Computed values

Compound & Case & Functional & Remark & Result \\
\hline
zero-bias junction of w-Al0.67Sc0.33N(0001) with Si-terminated CoSi2(111) on both sides & 8 cation planes thick, ordered alloy with zigzag chains of the rarer cation, fluorite-type CoSi2 strained to fit the film, abrupt single-domain model, polarized from bottom to top, with one N moved from the film's outermost layer into the electrode at the bottom interface, one per 83 Å², neutral cell & LDA on r²SCAN+rVV10 geometries & not checked against measurements; an electrode reconstructed & energy to move that N into the electrode 2.73 eV \\
zero-bias junction of w-Al0.67Sc0.33N(0001) with Si-terminated NiSi2(111) on both sides & 8 cation planes thick, ordered alloy with zigzag chains of the rarer cation, fluorite-type NiSi2 strained to fit the film, abrupt single-domain model, polarized from bottom to top, with one N moved from the film's outermost layer into the electrode at the bottom interface, one per 83 Å², neutral cell & r²SCAN+rVV10 & not checked against measurements; an electrode reconstructed; the defect is spread over several sites & energy to move that N into the electrode 2.96 eV; number of electrons that the defect gives the bottom electrode's own atoms (Bader) -1.43; number of electrons that the defect gives the top electrode's own atoms (Bader) 0.00; Bader charge of the moved N -2.18 e; depth of the moved N past the electrode's first metal plane 0.79 Å \\